When Sc4Ir3Zn in I4/mmm is calculated with r2SCAN, the ΔHf is -0.95 eV per atom.
We ran r2SCAN on CrRhAs in P-62m, #189 and found that its volumetric mass density is 8.51 g/cm³, its energy above the lowest-energy combination of other phases is -38 meV per atom, its E_coh per atom is 4.37 eV per atom and its total density of states (TDOS) at EF is 0.35 per eV per atom.